GGA-PBEsol predicts that a neutral O vacancy (site 5 of 8) in Ga3AlGeO8 (Cm) (26-atom cell, from the pure elements) has a defect formation enthalpy ΔH_f of 5.83 eV.
r²SCAN predicts that a neutral O vacancy (site 8 of 8) in ZrTi3O8 (Pm) (24-atom cell, from the pure elements) (remark: doubtful: it includes the strain energy of another functional's geometry) has a defect formation enthalpy ΔH_f of 5.99 eV.
GGA-PBEsol predicts that a neutral fluorine interstitial defect in indium gallium aluminum oxide (InGaAl₂O₆) (P1) (30-atom cell, from the pure elements) (remark: doubtful: it relaxed to a cell whose proportions differ from the given one's by over 8%) has a defect formation enthalpy ΔH_f of -0.21 eV.
SevenNet-l3i5 (machine-learned potential) predicts that a neutral missing hafnium atom (site 2 of 2) in ordered Hf₀.₇₅Zr₀.₂₅O₂ (Pmm2) (24-atom cell, from the pure elements) has a defect formation enthalpy ΔH_f of 15.98 eV.
r²SCAN predicts that neutral antisite sulfur on the selenium sublattice in Pb₄S₂SeTe (P1̄) (32-atom cell, from the pure elements) (remark: doubtful: it includes the strain energy of another functional's geometry) has a defect formation enthalpy ΔH_f of 0.01 eV.
rev-vdW-DF2 predicts that neutral antisite zirconium on the aluminum sublattice (site 1 of 3) in D023 Al₃Zr (I4/mmm) (40-atom cell, Al-rich) (remark: doubtful: it includes the strain energy of another functional's geometry) has a defect formation enthalpy ΔH_f of 3.86 eV.
r²SCAN gives a neutral missing sodium atom in sodium titanium oxide (NaTiO₂) (R3m) (28-atom cell, from the pure elements) a defect formation enthalpy ΔH_f of -0.01 eV.
GGA-PBEsol predicts that a neutral missing carbon atom (site 1 of 3) in C₆MoSi₂Ti₃ (C2) (36-atom cell, from the pure elements) has a defect formation enthalpy ΔH_f of 1.03 eV.
GGA-PBEsol gives a neutral nitrogen self-interstitial in ordered In₀.₅Al₀.₅N (P3m1) (36-atom cell, from the pure elements) a defect formation enthalpy ΔH_f of 2.89 eV.
GGA-PBEsol gives a neutral carbon interstitial defect in face-centered cubic Al (27-atom cell, from the pure elements) (remark: doubtful) a defect formation enthalpy ΔH_f of 1.41 eV.
r2SCAN+rVV10 predicts that a neutral O vacancy (site 6 of 6) in WMoO6 (Pm) (32-atom cell, from the pure elements) (remark: doubtful: it includes the strain energy of another functional's geometry) has a defect formation enthalpy ΔH_f of 3.91 eV.
PET-MAD-S 1.6 (machine-learned potential) gives a neutral missing hafnium atom (site 4 of 5) in C₄Hf₇N₄Zr (Fmm2) (32-atom cell, from the pure elements) a defect formation enthalpy ΔH_f of 4.50 eV.
r²SCAN predicts that a neutral missing tantalum atom (site 2 of 2) in tantalum tungsten nitride (TaWN₂) (Pmm2) (24-atom cell, from the pure elements) has a defect formation enthalpy ΔH_f of 0.67 eV.
r²SCAN predicts that a neutral P vacancy (site 2 of 3) in Nb6AsP5 (C2) (36-atom cell, from the pure elements) (remark: doubtful: it includes the strain energy of another functional's geometry) has a defect formation enthalpy ΔH_f of 4.36 eV.
PBE+D3(BJ) predicts that a neutral Cl interstitial in ZrNCl (R-3m) (24-atom cell, from the pure elements) has a defect formation enthalpy ΔH_f of 2.70 eV.
PET-OMat-S (machine-learned potential) predicts that a neutral missing tellurium atom in a sheet of MoSTe (under +1% of biaxial strain in its plane, 36-atom cell, from the pure elements) has a defect formation enthalpy ΔH_f of 1.90 eV.